DFT results

Zn<sub>3</sub>S<sub>2</sub>Te (space group No. 156), (11-20) slab, 7.9 Å thick film; r2SCAN+rVV10+SOC (remark: doubtful: it includes the strain energy of another functional's geometry); E<sub>surf</sub>: 0.43 J m⁻²
Ta<sub>3</sub>WSe<sub>8</sub> (space group No. 8), neutral Se monovacancy (site 8 of 8), supercell size: 36 atoms, reference: pure elements; SevenNet-0 (machine-learned potential) (remark: doubtful: it includes the strain energy of another functional's geometry); E<sub>f</sub>: 2.21 eV
Ti<sub>3</sub>AlC (space group No. 166), Se atom occupying a C lattice site, 1 out of 7; PET-OMat-S (machine-learned potential); ΔE<sub>sub</sub>: 2.69 eV
A15 iron, neutral vacancy (12-fold site), cell size N<sub>atoms</sub> = 32; r2SCAN+rVV10; electronic density of states near the Fermi level (within about 0.4 eV): 0.637 states/eV per atom; spin polarization ratio near the Fermi energy: -60.78 %; total spin moment per cell: 84.61 Bohr magnetons; highest spin moment of any atom: 2.882 Bohr magnetons
ZrIrAs (space group No. 44), (100) slab, 4.1 Å thick film; DFT (PBEsol); work function Φ: 4.38 eV
Ga<sub>2</sub>TeSe<sub>4</sub> (space group No. 87); HSE06 hybrid DFT; volume per atom: 27.1 Å^3/atom
MoNi<sub>9</sub>Al<sub>2</sub> (space group No. 123), Mn atom occupying a Ni lattice site (site 4 of 4), x_Mn = 5.56%; DFT (PBEsol); electronic density of states near the Fermi level (within about 0.4 eV): 0.752 states/eV per atom; spin polarization ratio near the Fermi energy: -13.29 %; total spin moment per cell: 2.163 Bohr magnetons; highest spin moment of any atom: 1.765 Bohr magnetons
BaPdCuGa<sub>2</sub> (space group No. 129), (110) slab, 6.5 Å thick film; DFT (PBEsol); electronic density of states near the Fermi level (within about 0.2 eV): 0.461 states/eV per atom
Cu<sub>2</sub>MoCl<sub>6</sub> (space group No. 146), two-dimensional structure, 1L; rVV10; magnetization M: 0.22 μB/atom
W4Se3Te5 (space group Cm); HSE06 hybrid DFT; computed E<sub>gap</sub>: 1.23 eV
YSc3In3N7 (space group Cm), neutral Y-on-Sc antisite (site 2 of 3), 42-atom cell, from the pure elements; r2SCAN meta-GGA; E<sub>f</sub>: 0.44 eV
HfZr<sub>3</sub>Fe<sub>4</sub>Cu<sub>2</sub> (space group No. 1); r2SCAN meta-GGA; volume per atom: 15.3 Å^3/atom
MgNi<sub>6</sub>In<sub>5</sub> (space group No. 12); DFT (PBEsol); computed E<sub>gap</sub>: 0.00 eV
Rb<sub>2</sub>MgCdF<sub>6</sub> (space group No. 225), (110) slab, 9.0 Å thick film; HSE06 hybrid DFT; computed E<sub>gap</sub>: 4.91 eV
NaTl2AlF6 (space group Fm-3m), neutral Tl-on-Al antisite, 40-atom cell, from the pure elements; r2SCAN meta-GGA; E<sub>f</sub>: 8.34 eV
KGeO<sub>6</sub>I (space group No. 149), (11-20) slab, 5.0 Å thick film; HSE06 hybrid DFT; computed E<sub>gap</sub>: 3.12 eV